Calculated properties

When a Σ3(111) grain boundary in Cu with substitutional O at the tight site (7-fold supercell) is calculated with r2SCAN (on a learned potential's structure, mesh ang: 32), the average segregation energy per defect is 0.22 eV and the grain boundary energy is 0.11 J m-2.
When a Σ5(210) GB in Rh with interstitial S at site 1 is calculated with PET-MAD (a learned potential), the average segregation energy per defect is -2.04 eV, the grain boundary energy is -0.65 J m-2 and the GB expansion eGB is 0.829 Å.